{"compound": "Hf3Ti3C4", "space_group": "P3m1", "method": "r²SCAN", "remark": "doubtful", "DOS within ~0.2 eV of EF [states/eV per atom]": 0.278}
{"compound": "monoclinic ordered Ba0.5Sr0.5TiO3", "space_group": "Cm", "system": "+3% biaxial strain in the (001) plane", "method": "GGA-PBEsol", "remark": "without LO-TO splitting", "highest-frequency Γ mode without LO–TO splitting [cm⁻¹]": 740}
{"compound": "orthorhombic Sr2ScNbO6", "space_group": "Amm2", "method": "WC", "remark": "doubtful", "hole conductivity effective mass (directional harmonic mean) [m_0]": 1.429}
{"compound": "PbSeO3", "system": "freestanding sheet", "method": "GGA-PBEsol", "electron affinity χ [eV]": 5.25}